First-principles data

Calculations on neutral boron in an interstitial position (B_i) in WC-type NbN (space group P-6m2, no. 187) (36-atom cell, N-rich) with PET-MAD-S 1.6 (machine-learned potential) yield a ΔEf of 3.85 eV.